Simulation summary

Within r2SCAN, In₄Te (P4̄2₁c, #114) is found to have a near-Fermi-level density of states (DOS, window half-width ≈ 0.2 eV) of 0.483 states/eV per atom. Within PET-MAD-S 1.6 (machine-learned potential), ScGa5N6 (P3m1) is found to have an enthalpy of formation of -0.85 eV per atom.